Calculated properties

* In3La2Sr (space group P4/mmm): r2SCAN electric field gradient Vzz at Sr -0.76 ×10²¹ V/m², η of the EFG at Sr 0.00, unsigned quadrupole coupling constant (QCC) of Sr 5.60 MHz, highest Sr NQR frequency 0.934 MHz, electric field gradient Vzz at La 3.61 ×10²¹ V/m², η of the EFG at La 0.00
* Sc4C2Sb (space group Cmcm): r2SCAN (remark: metallic, and in good metals electrons carry most of the heat) Pugh ratio (K/G) 1.61, P-wave velocity VP 6.73 km s⁻¹, transverse sound velocity 3.93 km s⁻¹, average speed of sound 4.36 km s⁻¹, characteristic Debye temperature Θ 502 K, amorphous limit of the lattice thermal conductivity 1.2 W/(m K)
* BaPd4CuSb2 (space group R-3m): r2SCAN C11 144 GPa, C12 95.6 GPa, C13 47.8 GPa, C33 100 GPa, C44 23.5 GPa, C14 -5.1 GPa
* HfZrCSb (space group P63mc): r2SCAN interband contribution to ε2 at 3 eV 12, interband contribution to ε2 at 5 eV 12